Q: What does r2SCAN meta-GGA give for B substituting for Si at the Σ3 (112)[1-10] symmetric tilt grain boundary in diamond-cubic Si (charge 0, one solute atom per 1.45 nm²) (remark: not checked against measurements; its zero is rough, as the thin grains aren't like the bulk; a carrier is delocalized, so it depends on the cell's size)?
A: The segregation energy from a substitutional site in bulk Si (negative if bound) (most stable site) is -0.21 eV.